Simulation summary

Calculations on Y2Sc2InN5 (I4mm, tetragonal) with hybrid DFT (HSE06) yield a calculated minimum direct band gap of 1.315 eV.